- K$_{2}$Cd$_{3}$SnP$_{4}$(010) surface (space group Cm), slab thickness = 4.3 Å: BEEF-vdW (remark: doubtful: it includes the strain energy of another functional's geometry) surface formation energy 0.45 J m-2
- Ti2Ni-type Hf$_{2}$Rh, point defect Ta$_{Hf}$ (6-fold site), 1/16 substitution: DFT-PBEsol N(E) within ~0.4 eV of E$_{F}$ 0.966 states/eV per atom
- Zr$_{3}$GeO(100) surface (space group Cmcm), slab thickness = 7.0 Å: DFT-PBEsol surface formation energy 2.04 J m-2
- CaCu4Al7Pb (space group P1), middle pair: DFT-HSE06 (remark: doubtful: it includes the strain energy of another functional's geometry) binding energy E$_{b}$ of the defect pair (negative for attraction) -0.243 eV
- Y$_{6}$RuSb$_{2}$(10-10) surface (space group P-62m), slab thickness = 21.1 Å: DFT-HSE06 calculated energy gap 0.00 eV
- TiTaZnC(11-20) surface (space group R3m), slab thickness = 4.6 Å: DFT-HSE06 calculated energy gap 0.00 eV
- NaAuO$_{2}$ (sodium aurate) (space group P2$_{1}$/m), point defect Li$_{Na}$, 1/8 substitution: MACE-MPA-0 (machine-learned potential) substitution energy E$_{sub}$ 0.14 eV
- K$_{6}$CdTe$_{4}$ (space group P6$_{3}$mc), point defect V$_{K}^{0}$ (9-fold site), 44-atom host supercell: DFT-PBEsol (remark: doubtful) total magnetization of the cell 0.486 μB, largest atomic spin magnetic moment 0.028 μB